- gas-phase reaction Ag(hfac) → Ag + hfac, hfac: hexafluoroacetylacetonato: ωB97M(2)//PBE0-D3(BJ) (remark: not checked against measurements) BDE at 298 K 288.6 kJ mol⁻¹
- gas-phase reaction TaI → Ta + I: ωB97M(2)//PBE0-D3(BJ) (remark: spin-orbit coupling is treated only roughly; a ground state's spin is unsure) BDE at 298 K 252.8 kJ mol⁻¹
- gas-phase reaction Ta(CF3)F4 → TaF4 + CF3: ωB97M-V//PBE0-D3(BJ) BDE at 298 K 258.4 kJ mol⁻¹, reaction free energy at 298 K and 1 bar 207 kJ mol⁻¹, reaction free energy at 500 K and 1 bar 170 kJ mol⁻¹, reaction free energy at 700 K and 1 bar 135 kJ mol⁻¹
- gas-phase reaction MoF2 → MoF + F: CCSD(T)//PBE0-D3(BJ) BDE at 298 K 506.9 kJ mol⁻¹